First-principles data

formula  case  theory  remark  result
reaction MoO2(acac)2* → MoO(acac)2* + O* on Mo(110) precovered with 3.4 C2H5 per nm²  1.75 nm² cell, acac: acetylacetonate  RPBE//rev-vdW-DF2  -  activation barrier from the adsorbed reactant 0.65 eV; energy of the transition state relative to the gas-phase reactant -0.26 eV
the reaction Ti(N(CH3)2)2* → Ti(CH3NCH2)(N(CH3)2)* + H* on Si-terminated C54-TiSi2(111)  -  RPBE//rev-vdW-DF2  the barrier may be too low, as DFT didn't follow the whole path  activation barrier from the adsorbed reactant 1.05 eV
elementary step Ru(CO)* + * → Ru* + CO* on Ru(10-15)  -  RPBE//rev-vdW-DF2  an earlier saddle may be higher; the top lies below the separated reactants or products  activation barrier from the adsorbed reactant 0.26 eV
the reaction Cu(hfac)2* → Cu(CF3C(O)CC(CF3)O)(hfac)* + H* on Al-terminated θ-CuAl2(001) precovered with 3.8 CH3 per nm²  1.83 nm² cell, hfac: hexafluoroacetylacetonate  optB88-vdW//rev-vdW-DF2  the same calculation in rev-vdW-DF2 missed its lab check on clean surfaces' barriers; the surface itself rearranges; it may split as it lands; the search may have missed a lower arrangement of the layer  activation barrier from the adsorbed reactant 2.41 eV